With r2SCAN meta-GGA, we obtain for ZrIr3B in Pm-3m a root-mean-square Fermi velocity of 2.91 10⁵ m/s.
With r2SCAN meta-GGA, we obtain for YNiGa₄ in Cmcm a root-mean-square Fermi velocity of 7.03 10⁵ m/s and a ratio of the highest to the lowest plasma frequency of 1.51.
With r2SCAN meta-GGA, we obtain for Zr₃Tc₂Ge₃ in Cmcm a root-mean-square Fermi velocity of 2.28 10⁵ m/s.
Calculations on La₂ZnGe₆ in Amm2 with r2SCAN meta-GGA yield a root-mean-square Fermi velocity of 6.19 10⁵ m/s and a ratio of the middle to the lowest plasma frequency of 2.0.
Calculations on Fe₇SnN₂ in I-42m with r2SCAN meta-GGA yield a root-mean-square Fermi velocity of 1.95 10⁵ m/s and an excess of the majority spin's squared plasma frequency over the minority's of 0.0 eV².
Calculations on LaThPd2P2 in P-3m1 with r2SCAN meta-GGA yield a root-mean-square Fermi velocity of 2.85 10⁵ m/s.
With r2SCAN meta-GGA, we obtain for Th3Sb in I-4 a root-mean-square Fermi velocity of 1.69 10⁵ m/s.
Calculations on Mn2FeNi in P4/mmm with r2SCAN meta-GGA yield a root-mean-square Fermi velocity of 3.61 10⁵ m/s.
Calculations on PrMoC₂ in Pnma with r2SCAN meta-GGA yield a root-mean-square Fermi velocity of 3.92 10⁵ m/s.
Calculations on La₄CH₂Br₂ in R-3m with r2SCAN meta-GGA yield a root-mean-square Fermi velocity of 3.23 10⁵ m/s and a ratio of the middle to the lowest plasma frequency of 3.0.
With r2SCAN meta-GGA, we obtain for Ba₄Pd₃P₅ in R3 a root-mean-square Fermi velocity of 1.70 10⁵ m/s.
With r2SCAN meta-GGA, we obtain for Sn₃Sb₅ in P-3m1 a root-mean-square Fermi velocity of 6.13 10⁵ m/s and a ratio of the middle to the lowest plasma frequency of 1.6.
Calculations on LiCu₂Ga in Fm-3m with r2SCAN meta-GGA yield a root-mean-square Fermi velocity of 11.93 10⁵ m/s.
Calculations on Mn₂Cu₄InSn in R-3m with r2SCAN meta-GGA yield a root-mean-square Fermi velocity of 9.53 10⁵ m/s and an excess of the majority spin's squared plasma frequency over the minority's of 21.6 eV².
Calculations on VFeP in Pnma with r2SCAN meta-GGA yield a root-mean-square Fermi velocity of 1.06 10⁵ m/s.
With r2SCAN meta-GGA, we obtain for LuNiAl₄ in Cmcm a root-mean-square Fermi velocity of 6.27 10⁵ m/s and a ratio of the highest to the lowest plasma frequency of 1.93.
With r2SCAN meta-GGA, we obtain for FeGe in C2/m a root-mean-square Fermi velocity of 4.96 10⁵ m/s and an excess of the majority spin's squared plasma frequency over the minority's of 8.1 eV².
Calculations on Cs2Cd6As5 in R-3m with r2SCAN meta-GGA yield a root-mean-square Fermi velocity of 2.27 10⁵ m/s and a ratio of the middle to the lowest plasma frequency of 3.5.
With r2SCAN meta-GGA, we obtain for Zr₂PdN in Cmcm a root-mean-square Fermi velocity of 3.28 10⁵ m/s and a ratio of the highest to the lowest plasma frequency of 1.29.
With r2SCAN meta-GGA, we obtain for SnSiP in P-3m1 a root-mean-square Fermi velocity of 9.88 10⁵ m/s and a difference between the highest and the lowest plasma frequency in r2SCAN of 5.21 eV.
Calculations on MgZr₃Fe₈ in P-4m2 with r2SCAN meta-GGA yield a root-mean-square Fermi velocity of 3.31 10⁵ m/s and an excess of the majority spin's squared plasma frequency over the minority's of 4.1 eV².
With r2SCAN meta-GGA, we obtain for Zr₃AlN in Cmcm a root-mean-square Fermi velocity of 4.23 10⁵ m/s.
With r2SCAN meta-GGA, we obtain for La₃RuN in Pnma a root-mean-square Fermi velocity of 2.95 10⁵ m/s.
With r2SCAN meta-GGA, we obtain for Zr₂NbSb in I-42m a root-mean-square Fermi velocity of 1.80 10⁵ m/s.
With r2SCAN meta-GGA, we obtain for Ti₂Rh₆B in Fm-3m a root-mean-square Fermi velocity of 4.41 10⁵ m/s.
With r2SCAN meta-GGA, we obtain for Zr3Pb in Pm-3m a root-mean-square Fermi velocity of 3.70 10⁵ m/s.
Calculations on NaTc3O9 in P-3m1 with r2SCAN meta-GGA yield a root-mean-square Fermi velocity of 6.95 10⁵ m/s.
Calculations on La₂CBr in R-3m with r2SCAN meta-GGA yield a root-mean-square Fermi velocity of 4.80 10⁵ m/s and a ratio of the middle to the lowest plasma frequency of 3.4.
Calculations on KLaMo2O6 in Fm-3m with r2SCAN meta-GGA yield a root-mean-square Fermi velocity of 4.50 10⁵ m/s.
Calculations on AuSe₆Cl₂ in P-1 with r2SCAN meta-GGA yield a root-mean-square Fermi velocity of 3.97 10⁵ m/s and a ratio of the highest to the middle plasma frequency in r2SCAN of 4.1.
Calculations on full-Heusler Pd₂MnSn with r2SCAN meta-GGA yield a root-mean-square Fermi velocity of 8.75 10⁵ m/s and an excess of the majority spin's squared plasma frequency over the minority's of 15.2 eV².
With r2SCAN meta-GGA, we obtain for ZrRuSi in P-62m a root-mean-square Fermi velocity of 4.92 10⁵ m/s and a ratio of the highest to the lowest plasma frequency of 3.00.